Formula  System  Theory  Remark  Result
(0001) face of bare ruthenium  ordered monolayer of the alkyne C14H26 (R-C≡CH → RCC* + ½ H2, R = dodecyl)  rev-vdW-DF2  this kind of calculation missed its lab check  surface density that minimises the energy per adsorbed molecule (3.97, 4.54 and 5.29 compared) 3.97 molecules/nm²
clean Cu$_{2}$O(111)  ordered monolayer of the thiol C10H5F17S (R-SH → RS* + H*, R = 1H,1H,2H,2H-perfluorodecyl, H* on a surface anion)  BEEF-vdW on rev-vdW-DF2 geometries  this kind of calculation missed its lab check; a non-stoichiometric surface may be more stable; at one density or more, includes a rearrangement of the surface  surface density that minimises the energy per adsorbed molecule (1.61, 2.15 and 3.23 compared) 1.61 molecules/nm²
(110) face of bare molybdenum  ordered monolayer of the alkyne C10H18 (R-C≡CH → RCC* + ½ H2, R = octyl)  r²SCAN+rVV10 on rev-vdW-DF2 geometries  this kind of calculation missed its lab check  surface density that minimises the energy per adsorbed molecule (3.58, 4.09 and 4.77 compared) 3.58 molecules/nm²
(110) face of bare tungsten  ordered monolayer of the alkyne C20H38 (R-C≡CH → RCC* + ½ H2, R = octadecyl)  BEEF-vdW on rev-vdW-DF2 geometries  this kind of calculation missed its lab check  surface density that minimises the energy per adsorbed molecule (3.54, 4.04 and 4.72 compared) 3.54 molecules/nm²
bare anatase TiO2(101)  ordered monolayer of the phosphonic acid C4H11O3P (R-PO(OH)2 → RPO3H* + H*, R = butyl, H* on a surface anion)  optB88-vdW on rev-vdW-DF2 geometries  this kind of calculation missed its lab check; at one density or more, protons moved, so the layer isn't quite the equation's product  surface density that minimises the energy per adsorbed molecule (2.58, 3.45 and 5.17 compared) 2.58 molecules/nm²
H-terminated Si(111) (one H per surface Si atom)  ordered monolayer of the alkene C12H7F17 (Si-H* + R-CH=CH2 → Si-CH2CH2R*, R = 1H,1H,2H,2H-perfluorodecyl)  rev-vdW-DF2  this kind of calculation missed its lab check  surface density that minimises the energy per adsorbed molecule (2.23, 2.61 and 3.13 compared) 3.13 molecules/nm²
α-Al$_{2}$O$_{3}$(0001) hydroxylated to 15.3 bridge-bonded OH per nm²  ordered monolayer of the aminosilane C10H17NSi (O-H* + R-SiMe2(NMe2) → O-SiMe2R* + HNMe2, R = phenyl)  rev-vdW-DF2  this kind of calculation missed its lab check; at one density or more, includes a rearrangement of the surface  surface density that minimises the energy per adsorbed molecule (2.04, 2.56 and 3.41 compared) 2.04 molecules/nm²
bare Cu(100)  ordered monolayer of the phosphonic acid C10H6F17O3P (R-PO(OH)2 → RPO3* + H2, R = 1H,1H,2H,2H-perfluorodecyl)  BEEF-vdW on rev-vdW-DF2 geometries  this kind of calculation missed its lab check  surface density that minimises the energy per adsorbed molecule (2.25, 2.63 and 3.16 compared) 2.63 molecules/nm²
($\bar{1}$11) face of bare monoclinic HfO$_{2}$  ordered monolayer of the carboxylic acid C13H26O2 (R-COOH → RCOO* + H*, R = dodecyl, H* on a surface anion)  r²SCAN+rVV10 on rev-vdW-DF2 geometries  this kind of calculation missed its lab check  packing density with the lower energy per molecule (2.29 vs. 4.58) 2.29 molecules/nm²
bare Au(111)  ordered monolayer of the thiol C11H25NS (R-SH → RS* + ½ H2, R = 11-aminoundecyl)  BEEF-vdW on rev-vdW-DF2 geometries  this kind of calculation missed its lab check; without the metal adatoms that real thiolates bind; without the herringbone reconstruction  surface density that minimises the energy per adsorbed molecule (3.92, 4.58 and 5.49 compared) 4.58 molecules/nm²
bare Co(0001)  ordered monolayer of the thiol C11H24OS (R-SH → RS* + ½ H2, R = 11-hydroxyundecyl)  BEEF-vdW on rev-vdW-DF2 geometries  this kind of calculation missed its lab check  surface density that minimises the energy per adsorbed molecule (3.81, 4.76 and 5.44 compared) 3.81 molecules/nm²
clean TiN(100)  ordered monolayer of the amine C8H19N (R-NH2 → RNH2*, R = octyl)  rev-vdW-DF2  this kind of calculation missed its lab check  surface density that minimises the energy per adsorbed molecule (3.2, 3.74 and 4.48 compared) 3.20 molecules/nm²